Computed values

1. lone gold (Au) atom on free-standing monolayer h-BN with an isolated B vacancy, lattice stretched 2% in both in-plane directions: r2SCAN+rVV10 (remark: this method missed its lab check) binding energy (at its deepest site, against the free atom, positive if bound) 3.99 eV, energy relative to the free atom (at the transition state for passing through) -3.22 eV, energy relative to bulk Au (at its deepest site) -0.17 eV, energy relative to bulk Au (at the transition state for passing through) 0.59 eV, energy relative to an adatom on the pristine sheet (at its deepest site) -3.41 eV, energy relative to an adatom on the pristine sheet (at the transition state for passing through) -2.64 eV
2. copper (Fm-3m), Si_Cu–Cl_Cu defect pair, 108-site supercell, 3.09 Å apart, on lattice sites 2.53 Å apart, sharing no host neighbours: PBEsol on rescaled r2SCAN geometries (remark: the same calculation in r2SCAN missed its lab check on indium's pairs in Cu and Ag) binding energy (positive if they attract) -0.062 eV